At the r2SCAN shifted to the HSE06 gap level, A-type Tb2O3 shows an ordinary index n_o at 589 nm (E ⊥ c) of 2.05 and a refractive index at 589 nm for light polarized along c of 2.01. As measured, Tb2O3 (Ia-3) has a refractive index of 1.964 (at 589 nm, only one index listed) and a refractive index of 1.94 (ceramic).
According to r2SCAN shifted to the HSE06 gap, CsCrO3Cl (space group Pnma) has a n (E ∥ a, λ = 589 nm) of 1.90, an index of refraction along b at a wavelength of 589 nm of 1.91 and a refractive index at 589 nm for light polarized along c of 1.82.
According to r2SCAN+rVV10 shifted to the HSE06 gap, AlNSCl3 (space group P21/c) has an index of refraction along b at a wavelength of 589 nm of 1.75, a refractive index at 27° from [001] at a wavelength of 589 nm of 1.89 and a RI at 589 nm (vibration direction 55° from a) of 2.04.
At the r2SCAN shifted to the HSE06 gap level, silver zinc scandium fluoride (Ag2ZnScF7) (space group Imm2) shows a n (E ∥ a, λ = 589 nm) of 1.59, an index of refraction along b at a wavelength of 589 nm of 1.59 and a refractive index at 589 nm for light polarized along c of 1.58.